| crystal | functional | linear birefringence | n | experiment |
|---|---|---|---|---|
| chalcopyrite-type zinc germanium phosphide | r²SCAN, of the electrons alone, at long wavelengths | 0.037 | 3.249 | size of the birefringence 0.039 (single crystal, positive (ne > no)), refractive index 3.09 (chalcopyrite) |